With PBEsol, we obtain for a substitutional Ag impurity at the Cd site (site 5 of 7) in Cd7Se6Te (R3m) (1 in every 21 substituted) (remark: doubtful: it includes the strain energy of another functional's geometry) a ΔE_sub of 1.74 eV.
With HISS, we obtain for TiCr2Te5S (Cm) a net magnetic moment μ of 0.60 μB per atom.
With PBEsol, we obtain for TaNbNi2Si4 (P4mm) a density of states N(E) averaged over approximately EF ± 0.4 eV of 0.568 states/eV per atom, a spin polarization near EF of -3.89 % and a largest local magnetic moment (spin contribution) of 0.157 Bohr magnetons.
Calculations on AcCuF6(11-20) surface (R-3m) (3.6 Å thin film) with HSE06 yield a largest local magnetic moment (spin contribution) of 1.209 Bohr magnetons.